Simulation summary

We ran r²SCAN on CrPt4V (#47) (uniaxially strained by +1.5% along [010]) (remark: doubtful) and found that its average volume per atom is 14.7 Å³ per atom.